Within PBEsol+DMFT, Fe<sub>4</sub>IrGa<sub>5</sub> (P4/mmm, No. 123) is found to have a largest lasting moment of a d shell in the paramagnet of 0.722 μB, a largest instantaneous moment of a d shell of 1.821 μB and a mass enhancement of the quasiparticles of 1.770.

CuIrBr<sub>6</sub> (C2/m, No. 12) was studied in PBEsol+DMFT, where its largest lasting moment of a d shell in the paramagnet equals 0.003 μB, its largest instantaneous moment of a d shell equals 0.136 μB and its mass enhancement of the quasiparticles equals 1.000.

Within PBEsol+DMFT, Cd<sub>2</sub>In<sub>3</sub>MnS<sub>8</sub> (R-3m, No. 166) is found to have a largest lasting moment of a d shell in the paramagnet of 3.962 μB and a largest instantaneous moment of a d shell of 4.087 μB.

Fe<sub>4</sub>TiSi<sub>3</sub> (P4/mmm, No. 123) was studied in PBEsol+DMFT, where its largest lasting moment of a d shell in the paramagnet equals 0.042 μB, its largest instantaneous moment of a d shell equals 1.587 μB and its mass enhancement of the quasiparticles equals 1.309.

Within PBEsol+DMFT, Mo<sub>2</sub>WVSe<sub>5</sub>Te<sub>3</sub> (Pm, No. 6) (pressure: 6 GPa) is found to have a largest lasting moment of a d shell in the paramagnet of 0.311 μB, a largest instantaneous moment of a d shell of 1.864 μB and a mass enhancement of the quasiparticles of 1.136.

SrLaRu2Ge2 (P4mm) was studied in PBEsol+DMFT, where its largest lasting moment of a d shell in the paramagnet equals 0.063 μB, its largest instantaneous moment of a d shell equals 1.458 μB and its mass enhancement of the quasiparticles equals 1.058.

Within PBEsol+DMFT, Pt5TiGe3 (Amm2) is found to have a largest lasting moment of a d shell in the paramagnet of 0.095 μB, a largest instantaneous moment of a d shell of 1.565 μB and a mass enhancement of the quasiparticles of 1.039.

Within PBEsol+DMFT, Ti<sub>3</sub>Au (Pm-3n, No. 223) (at the lattice parameters of Zr<sub>3</sub>Au) is found to have a largest lasting moment of a d shell in the paramagnet of 0.410 μB, a largest instantaneous moment of a d shell of 1.730 μB and a mass enhancement of the quasiparticles of 1.389.

Ti<sub>2</sub>Br<sub>5</sub>Cl (Amm2, No. 38) was studied in PBEsol+DMFT, where its largest lasting moment of a d shell in the paramagnet equals 0.553 μB, its largest instantaneous moment of a d shell equals 1.453 μB and its mass enhancement of the quasiparticles equals 1.662.

Fe<sub>4</sub>Pt<sub>5</sub>Ni (P4/mmm, No. 123) was studied in PBEsol+DMFT, where its largest lasting moment of a d shell in the paramagnet equals 2.663 μB and its largest instantaneous moment of a d shell equals 2.871 μB.

Al<sub>3</sub>Mo<sub>2</sub>Cu (P4/mmm, No. 123) (+1% biaxial strain parallel to (001)) was studied in PBEsol+DMFT, where its largest lasting moment of a d shell in the paramagnet equals 0.088 μB, its largest instantaneous moment of a d shell equals 1.736 μB and its mass enhancement of the quasiparticles equals 1.067.

Within PBEsol+DMFT, SrPd<sub>2</sub>GeP (I4mm, No. 107) is found to have a largest lasting moment of a d shell in the paramagnet of 0.023 μB, a largest instantaneous moment of a d shell of 0.704 μB and a mass enhancement of the quasiparticles of 1.016.